Computed values

Within r²SCAN+U, FeVF₄ (#65) is found to have a crystal density of 4.10 g/cm^3.
Within r2SCAN, Ba6AuScHf2Ge2O18 (I4/mmm) is found to have a shear elastic modulus of 102 GPa and an E of 254 GPa.
Ba₂V₃CrAs₄ (#132) was studied in r2SCAN (remark: the magnetic order is undecided), where its maximum local magnetic moment equals 3.13 μB, its μ_0M equals 0.00 T and its unsigned degree of spin polarisation at E_F equals 0.00 %.
Within r²SCAN+rVV10, HfGe4Bi5 (Pma2) (no spin) is found to have a volume per atom of 28 Å³/atom.
La₅PbSi₂O (#140) was studied in r2SCAN, where its crystal density equals 6.25 g/cm^3, its decomposition energy (negative if stable) equals -28 meV per atom, its crystal binding energy relative to isolated atoms equals 5.19 eV per atom and its N(E_F) equals 0.56 per eV per atom.
YTiN₂ (#62) was studied in r2SCAN, where its enthalpy of formation equals -1.9 eV per atom.
Zr₂Nb₃Fe₇ (#164) was studied in r2SCAN, where its volume per atom equals 15 Å³/atom.
NdVSbO (P4/nmm) was studied in r²SCAN linear response, where its paramagnetic Curie temperature θ_p from linear-response theory equals -622 K.
Within optB86b-vdW, Sb₄Se₃ (#166) is found to have a crystal density of 6.08 g/cm^3, a decomposition energy (negative if stable) of 3 meV per atom and a N(E_F) of 0.03 per eV per atom.
Within r2SCAN, Cu2Zn2O3 (I41/amd) is found to have a calculated E_g^dir of 1.05 eV.
Within r2SCAN, the (331) surface of zinc-blende VN (F-43m) is found to have a surface energy γ of 1.6 J m-2.
Li₂ScGa (#216) was studied in r2SCAN, where its crystal density equals 3.09 g/cm^3, its decomposition energy (negative if stable) equals 42 meV per atom, its crystal binding energy relative to isolated atoms equals 2.81 eV per atom and its N(E_F) equals 0.11 per eV per atom.